Calculated properties

| Compound | Symmetry | System | Functional | Remark | Result |
|---|---|---|---|---|---|
| bare Pd(111) | - | O atom (in OH; bonded to H, and to 2 Pd of the surface; donating an H bond to O) of reacted H2O2 (split into 2 × OH (on Pd)), coverage 0.95 per nm² | PBEsol ΔSCF on r2SCAN+rVV10 geometries | other products may be lower | core-level O 1s binding energy (from the Fermi level, calibrated to one measured line) 529.77 eV |
| the second intermediate in the aqueous cleavage of the Si-Si bond of Si(OH)3-SiH2CH3 (a cluster model of carbon-doped silicon) by F⁻ | - | 3 further explicit waters, etchant at 1 mol/L, associative path; at this point: with the bond broken and a new group on the center | ωB97M-V/SMD//B3LYP-D4 | - | intrinsic atomic orbital charge on the central Si 1.98 e; intrinsic atomic orbital charge on the leaving Si 0.04 e; Si-F Wiberg bond order (new bond) 0.61 |
| zircon-type ZrSiO4 | - | La-vacancy pair (La_{Zr}–V_{O}), charge 0, spin 1/2, about Cs symmetry, nucleus: Zr with 7 O at 2.06 to 2.26 Å, 3.17 Å from the atom with the most spin | r2SCAN on HSE06 geometries | this charge is never the stable one; the isotropic part is numerically unsure by about 3 MHz; the isotropic part lacks core polarization; in a test radical the isotropic part was over 25% off the all-electron value | isotropic ⁹¹Zr hyperfine coupling a 5.47 MHz |
| Be/Ge co-substituted AlN in the layered hexagonal phase, kept flat, with cation-site fractions of 8.33% and 8.33%, respectively | - | fully relaxed, single Al40Be4Ge4N48 SQS | DFT-LDA | not checked against measurements | lattice constant a 3.238 Å; lattice constant c 4.178 Å |
| the reaction HCHO* → HCO* + H* on Mo(110) precovered with 1.1 PhMe per nm² | - | 1.75 nm² cell | harmonic transition-state theory on optB88-vdW//rev-vdW-DF2 | the same calculation in rev-vdW-DF2 missed its lab check on clean surfaces' barriers; any barrier to entering the layer is left out | log10 of the reaction probability per collision from the gas (300 °C, if the layer doesn't block it) 0.0 |
| missing oxygen atom near the interface of o-HfO2(100) on a-SiO2 | - | 0.7 Å into the orthorhombic HfO2 from interface 1, total charge +2, reaction: H in the O vacancy + H on a nearby anion → the vacancy + H2 | r2SCAN meta-GGA | one path at one site in one model; not checked against measurements | forward barrier 1.03 eV; reverse barrier 0.25 eV; reaction energy (final less initial state) 0.78 eV |
| diffusion of Bi along the Rh(111)–α-quartz SiO2(0001) coincidence boundary, SiO2 being O-terminated | - | 13:4 surface unit cells, twist angle 13.9°, in-plane strain in SiO2 of -1.5% and -1.5% | RPBE | the same calculation in r2SCAN missed its lab check; an idealized interface; metastable, as the host can rebuild around the defect; the defect probably lies lower away from the interface | energy of the Bi interstitial or interstitialcy above the most stable state of Bi there 1.53 eV |
| wurtzite-type AlN with zinc substituted on 16.7% and silicon on 16.7% of the cation sites | - | film orientation (0001), biaxial strain +3%, one Al32Zn8Si8N48 SQS, switching path: uniform, via layered hexagonal | r2SCAN+rVV10 | - | volume per cation site (at the transition state) 19.20 Å³; c/a ratio (at the transition state) 1.365; theoretical band gap (at the transition state) 2.79 eV |
| amorphous Ga-Zn oxide (Ga:Zn = 2:1) | - | O atom (of a hydroxyl; neighbours Ga at 1.94 Å (which has 3 O), Zn at 2.10 Å (4 O), Zn at 2.12 Å (4 O); H at 0.971 Å; 0.97 Å from the defect) at interstitial H (charge -1; as a hydroxyl; nearest metals Ga at 2.4 Å, Zn at 2.5 Å, Ga at 2.7 Å, Zn at 2.8 Å and Ga at 2.9 Å) | HSE06 ΔSCF on r2SCAN geometries | a learned potential made the glass; metals trap two of the electrons; includes a lasting rearrangement of the glass; without the cell's charged background, about 0.2 eV higher per unit of positive charge | core-level O 1s binding-energy shift (relative to its element's mean in the defect-free film) 1.28 eV |
| a-In–Ga–Zn–O with cation ratio In:Ga:Zn = 2:1:2 | - | Zn atom (neighbours O at 1.85, 1.92 and 1.96 Å; nearest metal Zn at 2.73 Å; 2.33 Å from the defect) at an O vacancy holding one H (charge 0; as H on metal; the missing O was bonded to 1 In and 3 Zn; nearest metals Zn at 1.8 Å, Zn at 2.3 Å, Zn at 2.3 Å, In at 3.1 Å and Zn at 3.6 Å) | r2SCAN meta-GGA | not checked against measurements; a learned potential made the glass; the isotropic part lacks core polarization; this form is never the stable one in HSE06 | isotropic ⁶⁷Zn hyperfine coupling 36.1 MHz; principal ⁶⁷Zn hyperfine value (smallest in size) 29.9 MHz; principal ⁶⁷Zn hyperfine value (middle in size) 34.0 MHz; principal ⁶⁷Zn hyperfine value (largest in size) 44.4 MHz |
| hexagonal cobalt | P63/mmc | shear plane (10-10), shear direction [0001], remaining stresses zero | DFT (PBEsol) | this method missed its lab check | ideal shear strength (first peak of the true stress) 8.46 GPa; ratio of the ideal strength to the shear modulus 0.075 |
| Rh interstitial in a-GeSe | - | defect charge +2, E_F at mid-gap, mean over cells (lowest-energy site in each) | PBEsol on r2SCAN geometries | not checked against measurements; a learned potential made the glass | solution energy (against bulk Rh) -0.40 eV; solution energy (against a free Rh atom) -7.08 eV |
| GaAs | F-43m | ordered alloy with Bi on 1 of 8 As sites, neutral Ga8As7Bi cell of symmetry F-43m, in shear on (111) along [11-2], other stresses relaxed | HSE06 on r2SCAN geometries | on a coarse k-mesh that may miss the band edges | band gap (from the highest filled to the lowest empty level, so zero if the guest adds carriers, at r2SCAN's highest stress) 0.00 eV |
| Ta/Rh(111) (single adatom, B step, triangular microfacet) | - | - | RPBE | the same calculation in r2SCAN+rVV10 missed its lab check on barriers; the adatom is metastable, as it's lower once it enters or rearranges the surface; it may sink or react before it hops | hopping barrier on the upper terrace 0.386 eV; hopping barrier along the step's foot 0.429 eV; barrier for descending the step by a hop, from its upper edge 0.820 eV; Ehrlich-Schwoebel barrier by a hop (descent saddle less terrace saddle) 0.926 eV; barrier for descending the step by exchange, from its upper edge 0.048 eV; Ehrlich-Schwoebel barrier by exchange (descent saddle less terrace saddle) 0.154 eV |
| surface obtained by adding 5.6 S atoms per nm² to bare Cu(110) | - | recoil ejection of S from the surface, 5.351 eV S recoil perpendicular to and away from the surface, outermost site, 5 S–Cu surface bonds, cell area 0.72 nm², 0 K, one run | r2SCAN molecular dynamics | - | gain in potential energy (at 9.41 fs) 0.74 eV; gain in potential energy (at 20.47 fs) 2.24 eV; gain in potential energy (at 34.8 fs) 3.65 eV; gain in potential energy (at 50.97 fs) 4.23 eV; gain in potential energy (at 75.64 fs) 4.68 eV; gain in potential energy (at 109.61 fs) 4.83 eV |
| free-standing (111) slab of polar orthorhombic (Pca21) HfO2 with 10 cation layers | - | polarization along c, 1 OH⁻ adsorbed on the positive surface and 1 H⁺ on the negative surface per 45 Å² cell | PBEsol on r2SCAN+rVV10 geometries | not checked against measurements; sensitive to the arrangement of H | vacuum level at the polarization's positive face minus that at its negative face 0.76 eV |
| H/Si(110) (H-capped everywhere but the reacting site) | - | band of the Si-H stretch of SiH bonded to three Si (the higher in wavenumber of 2 such; 3 modes per cell) at the reacting site after the step GaCl3(g) → GaCl2* + Cl* (at two bonded surface atoms (bare Si and bare Si)), cell covering 1.3 square nanometres | rev-vdW-DF2 | the product may have lower forms | harmonic wavenumber (intensity-weighted mean) 2106 cm-1 |
| Ca at the coincidence interface of Cu(111) with Ru(0001) | - | one solute atom per 0.72 nm², matched at 13:12 surface cells, rotated by 16.1°, Ru strained by -2.7% and -2.7% | RPBE | the same calculation in r2SCAN missed its lab check; an idealized interface, with no sites tried inside the Ru; the conductor would break within itself first | Rice-Wang change in the work of separation per solute atom (negative if embrittling) (solute on the Cu fracture surface) -1.41 eV |
| Ga-Zn-O in the amorphous phase (Ga:Zn at. ratio 5:1) | - | O atom (bonded to 2 Ga and 1 Zn; 3.04 Å from the defect) (the higher in coupling of 2 such) at an O vacancy with one H 2.9 Å away (charge -1; as H on metal; the missing O was bonded to 3 Ga; the metals nearest to the vacant site are Ga at 1.5 Å, Ga at 1.6 Å, Ga at 2.1 Å, Ga at 3.1 Å and Ga at 3.5 Å) | HSE06 on r2SCAN geometries | such values missed their lab check; a learned potential made the glass; metals trap two of the electrons | quadrupole coupling C_Q of ¹⁷O 6.07 MHz |
| conversion of [Zr(OH)2(H2O)6]²⁺ to [Zr(C2H4NO2)(OH)(H2O)4]²⁺ in water with uptake of one C2H5NO2 and loss of 3 H2O | - | ligand, in any protonation state: acetohydroxamate | ωB97M-V/SMD//B3LYP-D4 with 12 explicit outer waters plus a DLPNO-CCSD(T) correction found without them | not checked against measurements, and ωB97M-V/SMD's mean absolute error on binding constants is 2.5 log units | log10 of the equilibrium constant at 25 °C 8.4 |
| perovskite BaTiO3 with 2 K for Ba and 2 Nb for Ti in 8 formula units | - | one quasi-random cell, stress-free | r2SCAN+rVV10 | not checked against measurements | energy relative to 0.75 perovskite BaTiO3 + 0.25 perovskite KNbO3 40.9 meV per formula unit |
| P63mc phase of AlN incorporating 1.3×10²¹ Pb atoms per cm³ in place of 2.78% of its Al atoms | - | without spin-orbit coupling, periodic arrangement of neutral dopant atoms, undoped bulk r2SCAN cell dimensions | LAK on r2SCAN geometries | not checked against measurements | theoretical mean energy of the majority-spin Pb s level in the gap (above the valence band edge) 2.73 eV; theoretical bottom of the majority-spin Pb s level in the gap (above the valence band edge) 2.57 eV; theoretical top of the majority-spin Pb s level in the gap (above the valence band edge) 2.81 eV; filling of the majority-spin Pb s level in the gap 100 %; share on Pb of the majority-spin Pb s level in the gap 35 % |
| HfZrO4 | Pc | Si on Hf's site next to Si on Hf's site, polar orthorhombic phase, Hf and Zr in alternate (001) planes, charge -1, spin 1/2, about C1 symmetry, nucleus: Zr with 8 O at 2.15 to 2.62 Å, with the most spin | r2SCAN on HSE06 geometries | hardly checked against measurements for such a metal; this charge is never the stable one; the orbital term is left out, and may be large; the isotropic part lacks core polarization; in a test radical the isotropic part was over 25% off the all-electron value | axial ⁹¹Zr hyperfine coupling b (A∥ = a + 2b) -17.3 MHz |
| cubic hafnium mononitride | Fm-3m | vacancy-mediated migration of Os, substitutional on the N site, paired with V_N | PBEsol on r2SCAN geometries | not checked against measurements | solute-vacancy binding energy (positive if they attract) 0.06 eV |